First-principles data

compound, space group, system, functional, remark, result
cubic NiSi2, Fm-3m, "randomly distributed Si vacancies, c = 5.8/100 per lattice site, or 9% relative to Si sites only", r2SCAN on PBEsol geometries, -, "electronic density of states at the Fermi energy, N(E_F) 0.22 states/(eV atom)"
"OH-terminated a-SiO2, 4.1 OH/nm²", -, "etch step (*O)3Si(OH) + HF(g) → (*O)3SiF + H2O(g) (HF replacing OH), initial first coordination shell of one Si: four O neighbors at 1.60, 1.63, 1.64, 1.64 Å, in-plane cell area 1.45 nm²", r2SCAN+rVV10, "one patch of a glass that a learned potential made; one site of one small amorphous model; the surface is metastable, as it has a lower form", Bader atomic charge of the reacting silicon atom in the transition-state structure 3.34 e; Bader atomic charge of the reacting oxygen atom in the transition-state structure -1.37 e; Bader atomic charge of the reacting fluorine atom in the transition-state structure -0.80 e; Bader atomic charge of the reacting hydrogen atom in the transition-state structure 0.68 e
"antipolar orthorhombic (Pbca) Hf0.5Zr0.5O2 with La on 12.5% of the cation sites, Ge on 6.25% of the cation sites and compensating vacancies on 3.12% of the O sites", -, "stress-free, one quasi-random Hf13Zr13La4Ge2O62 cell", GGA-PBEsol, not checked against measurements, relative energy with respect to the ferroelectric Pca2_1 phase 4.4 meV per formula unit
perovskite SrTiO3 with 3 Zr for Ti in 8 formula units, -, "one quasi-random cell, stress-free, space group P1, pseudocubic axes a ≤ b ≤ c", DFT-LDA, not checked against measurements; omits the quantum motion that keeps real SrTiO3 non-polar; includes local shifts around the defects, average a-axis polar displacement of titanium atoms 0.068 Å; mean Ti polar displacement ⟨u_b⟩ 0.066 Å; site-averaged Ti polar displacement δ_c 0.041 Å
gas-phase reaction CoCp(C4H6) → Co(C4H6) + Cp, -, C4H6: butadiene, ωB97M-V//PBE0-D3(BJ), "not checked against measurements; unsure, as CCSD(T) disagrees; a ground state's spin is unsure", bond dissociation energy at 298 K (as an enthalpy) 382.4 kJ/mol; ΔG_r at 298 K and 1 bar 317 kJ/mol; ΔG_r at 500 K and 1 bar 272 kJ/mol; ΔG_r at 700 K and 1 bar 227 kJ/mol
"AlN(0001), with NH2 on three in four of the top Al atoms and NH3 on the rest, after replacing 1.0 NH2 per nm² by Br", -, 1.00 nm² cell, r2SCAN+rVV10, from a provisional projection; the polar slab has an unscreened field, "mean ICOHP per Br–Al bond, added Br with 1 Al neighbours -4.88 eV; average covalent bond order ICOBI between Br and Al for newly added Br bonded to 1 Al 0.63"
S-site Pd in free-standing 1T-SnS2 single layer, -, -, HSE06 hybrid DFT, a further charge may be stable, favoured charge state q for E_F in the middle of the gap 0.00 e; highest accessible stable charge state q 2 e; most negative thermodynamically stable charge 0.00 e
NO on clean β-Ga2O3(010), -, "non-dissociative adsorption, θ = 0.73 nm⁻²", RPBE-D3//r2SCAN+rVV10, "not checked against measurements; the surface is metastable, as it has a lower form; a bond of the surface opens", adsorption energy E_ads (negative = exothermic) -0.43 eV
SiBrCH3 on Si-terminated HfSi(210) (b < c < a setting), -, -, rev-vdW-DF2, "some starts fell apart, so it may be short-lived", nearest-neighbor distance from adsorbate Si to surface Si 2.44 Å; nearest surface Hf distance from adsorbate Si 2.60 Å; nearest surface Hf distance from adsorbate Br 2.71 Å; d(C–H) in the adsorbate 1.10 Å; d(C–Si) in the adsorbate 1.90 Å; d(Si–Br) in the adsorbate 2.54 Å
the gas-phase ligand exchange Pt(CH3)3Cp + BH3 → PtH(CH3)2Cp + BH2CH3, -, -, PBE0-D3(BJ)//ωB97X-D3(BJ), not checked against measurements, "ΔH‡ (298 K, singlet path, vs. separated reactants) 45.3 kJ/mol"
ZrN, Fm-3m, "free-standing 0.66 nm thick (111) film, 5 atomic layers, both faces Zr-terminated", PBEsol on rescaled r2SCAN geometries, -, "electronic density of states at the Fermi energy, N(E_F) 0.787 states/(eV atom)"
ceria (CeO2), Fm-3m, interstitial Ti, HSE06 hybrid DFT, a lower state may be missing; less sure for a partly filled d or f shell; r2SCAN misplaces the host's 4f levels; the host's gap may be too narrow; this method missed its lab check, E(4+/2+) - E_VBM 2.55 eV; E_CBM - E(4+/2+) 1.08 eV